Calculated properties

crystal & symmetry & functional & remark & result \\
\hline
InSiTe & #166 & HSE06 & - & clamped-ion dielectric permittivity ε(∞) 9.14; index of refraction 3.02; birefringence 0.224; optical reflectivity at photon energies below E$_{g}$ 0.253; electronic polarizability 15.6 Å³ per formula unit \\
IrBaO$_{4}$ & #2 & r²SCAN and HSE06 & has imaginary modes & clamped-ion dielectric permittivity ε(∞) 4.33; index of refraction 2.08; birefringence 0.547; optical reflectivity at photon energies below E$_{g}$ 0.123; electronic polarizability 12.4 Å³ per formula unit; highest polar longitudinal optical phonon frequency 816 cm⁻¹ \\